When the band of the symmetric Si-C stretch of CH3 bonded to Si (one mode per cell) at the reacting site after the step O-H* + SiMe3(NMe2) → O-SiMe3* + HNMe2 on hydroxylated α-cristobalite SiO2(101) (single silanols, 4.9 OH/nm²) (cell covering 1.6 square nanometres) is calculated with rev-vdW-DF2 (remark: such values missed their lab check in r2SCAN+rVV10; the product may have lower forms; less sure, as it couples to atoms that were held), the harm. freq. is 581 cm-1.